Calculated properties

| crystal | symmetry | functional | gravimetric O2 uptake in the first step [%] |
|---|---|---|---|
| MgBeSi2P4 | I-4 | r2SCAN | 7.5 |
| Cu3AsSe4 | Pmn21 | r2SCAN | 1.4 |
| RbLiCd3S4 | Cm | r²SCANh | 11.5 |